DFT results

formula; case; method; remark; formation energy of the added N (relative to N2 at 0 K, uncorrected) [eV]
hexagonal wurtzite Al₀.₆₇Sc₀.₃₃N(0001) slab between the Ti-terminated (111) surfaces of two TiN electrodes shorted together; 8 cation planes thick, ordered alloy with zigzag chains of the rarer cation, rock-salt TiN strained to fit the film, abrupt single-domain model, polarized from bottom to top, with one added N atom in the layer of cation plane 5 from the bottom, one per 55 Å², neutral cell; LDA on r2SCAN+rVV10 geometries; "not checked against measurements; the electrode is strained by up to 5.6%"; 1.83